Calculated properties

## non-crystalline In-Zn oxide of metal composition In:Zn = 1:2, O atom (neighbours Zn at 1.93 Å (which has 4 O), Zn at 2.00 Å (4 O), Zn at 2.17 Å (4 O), In at 2.23 Å (4 O); 2.59 Å from the defect) at interstitial H (charge -1; as H on metal; nearest metals Zn at 1.6 Å, In at 1.9 Å, Zn at 2.7 Å, Zn at 2.8 Å and Zn at 2.8 Å)
LAK ΔSCF on r2SCAN geometries results
remark: not checked against measurements; a learned potential made the glass; the structure isn't a minimum in HSE06; usually not the lowest form at this charge; without the cell's charged background, about 0.2 eV higher per unit of positive charge
ΔBE(O 1s) relative to the O mean in the defect-free film: 0.22 eV

## a free-standing (-201) film of 6 cation layers cut from β (C2/m) Ga2O3, indexed on a 12.2 × 3.0 × 5.8 Å cell, 2×1 cell, with 2 × (O replaced by 2 F) on each face per 45 Å² cell
r2SCAN+rVV10 results
remark: not checked against measurements
average Bader charge per cation in cation layer 1 from each surface, both sides averaged: 2.01 e
average Bader charge per cation in cation layer 2 from each surface, both sides averaged: 1.97 e
average Bader charge per cation in cation layer 3 from each surface, both sides averaged: 1.95 e

## an isolated pair of neutral Sc and Hg atoms, lowest electronic state found, head-on collision, by centre-of-mass energy
scalar-relativistic Hartree-Fock results
remark: not checked against measurements
turning-point distance for a collision energy of 1 eV: 2.664 angstrom
turning-point distance for a collision energy of 3 eV: 2.212 angstrom
turning-point distance for a collision energy of 10 eV: 1.808 angstrom
turning-point distance for a collision energy of 30 eV: 1.466 angstrom
turning-point distance for a collision energy of 100 eV: 1.136 angstrom
turning-point distance for a collision energy of 300 eV: 0.879 angstrom

## the reaction MoH2Cp2* → MoH2(Cp)* + (Cp)* on Mo(110) precovered with 11.4 H per nm², 1.75 nm² cell
harmonic transition-state theory on rev-vdW-DF2 results
remark: this method missed its lab check on clean surfaces' barriers; may be too fast, as any rise to the separated fragments isn't counted
log10 of the reactive uptake coefficient at 300 °C, excluding site blocking by the layer: 0.0

## α-quartz silicon dioxide (P3221), nitrogen–germanium defect pair (N(O)–Ge(Si)), charge 0, spin 1/2, about C1 symmetry, nucleus: Si with 3 O at 1.60 to 1.61 Å and 1 N at 1.71 Å, 1.71 Å from the atom with the most spin
r2SCAN on HSE06 geometries results
Voronoi atomic spin population ρ: 0.004 electrons

## Be-doped polar orthorhombic Hf0.5Zr0.5O2 (Pca2₁) with Be on 9.38% of cation sites and charge-compensating vacancies on 4.69% of O sites, σ = 0, single SQS configuration, Zr15Hf14Be3O61
r2SCAN+rVV10 results
remark: not checked against measurements
ε∞ (mean): 4.67

## aqueous half-reaction [RuO2(OH)(H2O)2]⁺ + H2O + 2 e⁻ ⇌ [Ru(OH)5(H2O)]⁻
r2SCAN-D4/SMD//B3LYP-D4 with 12 explicit outer waters results
remark: the method's mean absolute error on like measurements is 0.30 V; a closed shell was kept, though an open one is lower
standard half-cell reduction potential versus SHE: 0.75 V

## clean Si(001)-(2×1) surface with one As substituted just below the reaction site, reaction PH3(g) → PH2* + H* (dissociative adsorption) at the two atoms of one dimer (bare Si and bare Si), surface cell area 2.36 nm²
r2SCAN+rVV10 results
remark: not checked against measurements
energy of adsorption before reaction, with negative values for bound states: -1.25 eV
energy of the product relative to the separated reactants: -2.19 eV

## In-Ga-Zn oxide (amorphous, 5:1:6 metal atomic ratio), Zn atom (bonded to 5 O; to 4 O without the defect; 3.92 Å from the defect) at interstitial H (charge -1; as a hydroxyl; nearest metals Zn at 2.4 Å, Zn at 2.5 Å, In at 2.6 Å, In at 2.6 Å and In at 3.1 Å)
HSE06 on r2SCAN geometries results
remark: such values missed their lab check; a learned potential made the glass; it may ionize in a larger cell; metals trap two of the electrons, and in HSE06 such forms are almost never as stable as charge +1; includes a lasting rearrangement of the glass
C_Q(⁶⁷Zn): 18.4 MHz

## wz-AlN with B on 16.7% of all cation sites, added plane by plane to adjacent (0001) layers, stress: 0, cell: Al40B8N48, polarization reversal path: lowest found without constraints, formula units switched: 48
r2SCAN meta-GGA results
remark: not checked against measurements
polarization reversal barrier: 76.0 meV per formula unit

## borophosphosilicate glass with three B and two P to 14 Si (modelled as Si28B6P4O75), one CH4 molecule, at one cell's lowest site, centred 3.03 Å from the nearest atom of the undisturbed glass, closest contact H to O 2.47 Å
PBE0-D3(BJ) on r2SCAN+rVV10 geometries results
remark: not checked against measurements; the glass is a bond-switching model
binding energy of the dissolved species in the host (free gas as zero, negative if bound): -0.29 eV

## Sb substituting for Si at the coincidence interface of tetragonal MoSi2(110) with β-Si3N4(0001), area per solute 0.53 nm², supercell with 3:1 surface cells, rotation angle 29.9°, in-plane strains in Si3N4 of 3.1% and 2.8%
DFT (PBEsol) results
remark: not checked against measurements; an idealized interface, with no sites tried inside the Si3N4
segregation energy at the most stable site, relative to a substitutional site in bulk MoSi2 (negative = favorable segregation): -1.47 eV

## hcp Ru(10-10) with a flat, clean surface, cleaved so that the top layer lies 0.78 Å above the next layer, surface cell of 92 Å²
LAK + Boltzmann transport results
remark: the same calculation in r2SCAN missed its lab check
fraction of drift momentum lost in surface scattering, 1 - p (0 if specular): 0.458
resistivity size-effect coefficient per surface, Δρ × t, thick-film limit, average over current directions: 3.10 μΩ cm nm
one surface's contribution to (ρ − ρ0)d in a thick film with current along [1-210]: 3.39 μΩ cm nm
one surface's contribution to (ρ − ρ0)d in a thick film with current along [0001]: 2.79 μΩ cm nm
drift-momentum loss fraction 1 − p on electron scattering, as calculated before relaxation (specular = 0): 0.389
resistivity increase due to surface scattering times film thickness, per surface, for thick films with specularity set to zero: 6.76 μΩ cm nm

## the gas-phase reaction Al(acac)(CH3)2 → Al(CH3C(O)CHC(CH2)O)(CH3) + CH4, acac: acetylacetonate
transition-state theory on ωB97M(2)//PBE0-D3(BJ) with Lindemann falloff results
remark: the same calculation in ωB97M-V missed its lab check on main-group rates
log10 k (s⁻¹) at 300 °C in 100 Pa N2: -8.6

## Si(GeH3)2(OH)-H + CH3CO3H reaction in water (Si-H bond oxidation, SiGe cluster model), with 3 extra water molecules treated explicitly, 1 mol L⁻¹ etchant, oxidation via a multistep mechanism
LC-ωPBE-D3(BJ)/SMD//B3LYP-D4 results
remark: this method missed its lab check; the change with temperature is unreliable
log₁₀(k_TST/s⁻¹) per bond (80 °C, [etchant] = 1 M): -6.0

## fcc Cu(111)/hcp Ru(0001) interface, sequence from the lowest layer up, 13:12 near-coincidence of surface cells, strains within 1.4%, 16° rotation between one crystal's close-packed rows and the next's
r2SCAN meta-GGA results
remark: an idealized interface
Cu–Ru interlayer distance (Cu below, Ru above): 2.28 angstrom
closest Cu–Ru contact between the copper below and the ruthenium above: 2.46 angstrom

## layered hexagonal AlN doped with 16.7 cat% Dy, held flat, σ = 0, single SQS configuration, Al40Dy8N48
r2SCAN+rVV10 results
effective coordination number (ECN) of Al: 4.2
average length of bonds to Al: 1.955 angstrom
effective coordination number (ECN) of Dy: 4.8
average length of bonds to Dy: 2.223 angstrom
effective coordination number (ECN) of N: 4.0
average length of bonds to N: 1.976 angstrom

## isolated system of one neutral argon atom and one neutral chromium atom, lowest-energy electronic solution found
scalar-relativistic r2SCAN results
energy separation of the two lowest-lying electronic configurations found at an internuclear distance of 1.6 Å: 0.36 eV
energy separation of the two lowest-lying electronic configurations found at an internuclear distance of 1.8 Å: 0.20 eV
energy separation of the two lowest-lying electronic configurations found at an internuclear distance of 2 Å: 0.55 eV
energy separation of the two lowest-lying electronic configurations found at an internuclear distance of 2.2 Å: 0.81 eV

## wurtzite aluminum nitride (P63mc), iridium-on-aluminum substitution
DD-RSH-CAM results
d_min(Ir–N), q = -4: 2.10 angstrom
magnitude of the Ir displacement from its lattice site for defect charge -4: 0.61 angstrom

## NH2- and NH-terminated a-Si3N4 (rearranged structure), one impact of a neutral 15 eV Ar atom, incident along the normal, aimed at a point 0.1 Å from the highest Si atom, on a line that passes 0.60 Å from H 0.7 Å above the top and 0.66 Å from N at the top, slab at 0 K, depths below the host's highest atom, negative above it
r2SCAN molecular dynamics results
remark: one trajectory, not a mean; a learned potential made the glass
instantaneous separation r between the projectile and its nearest neighbour at 51.3 fs: 2.46 angstrom
instantaneous separation r between the projectile and its nearest neighbour at 76 fs: 2.28 angstrom
instantaneous separation r between the projectile and its nearest neighbour at 111.7 fs: 2.18 angstrom
instantaneous separation r between the projectile and its nearest neighbour at 134.9 fs: 2.24 angstrom
instantaneous separation r between the projectile and its nearest neighbour at 170.3 fs: 2.92 angstrom
instantaneous separation r between the projectile and its nearest neighbour at 186.9 fs: 3.23 angstrom

## amorphous InGaZnO4 (cooled at 3 K/ps), O atom (neighbours Zn at 1.99 Å (which has 5 O), Zn at 2.03 Å (5 O), Zn at 2.06 Å (4 O), In at 2.19 Å (4 O); 3.07 Å from the defect) at an O vacancy holding one H (charge 0; as H on metal; the missing O was bonded to 1 In, 1 Ga and 1 Zn; nearest metals Ga at 2.0 Å, In at 2.0 Å, Zn at 2.1 Å, Zn at 2.8 Å and Ga at 3.0 Å)
HSE06 on r2SCAN geometries results
remark: a learned potential made the glass; it may ionize in a larger cell; this form is never the stable one in HSE06
integrated s spin density within the atom's PAW sphere: 0.009 electrons
p component of the local spin magnetization in the PAW sphere: 0.046 electrons

## bare TiN(100) surface, surface Ti atom (bonded to 5 N, and to O of the adsorbate; 0.1 Å below the adsorbate-free surface's top heavy atom) beside intact adsorbed AlMe2(OiPr), adsorbate coverage of 0.86 per nm²
RPBE ΔSCF on r2SCAN+rVV10 geometries results
remark: its lab check passed, but had no case like this
titanium 2p3/2 core-electron binding energy shift (ΔCEBE) from the same level in the substrate: 0.16 eV

## single Fe atom on free-standing ML 1H-MoS2 with an in-plane S divacancy, both vacancies in the top face at adjacent sites, relaxed adsorption geometry, approach from above, periodic sheet of 79 atoms
r2SCAN+rVV10 results
highest occupied eigenvalue aligned to the electrostatic vacuum potential on the atom's side: -5.28 eV
LUMO energy relative to the vacuum level on the atom's side: -4.76 eV

## Zn-doped antipolar orthorhombic Pbca HfO2 with 9.38% Zn on the cation sites and 4.69% charge-compensating O vacancies on the O sites, σ = 0, single SQS configuration, Hf29Zn3O61
r2SCAN+rVV10 results
mean Zn charge state from Bader partitioning, positive for electron loss: 1.37 e
mean Hf charge state from Bader partitioning, positive for electron loss: 2.72 e
mean O charge state from Bader partitioning, positive for electron loss: -1.36 e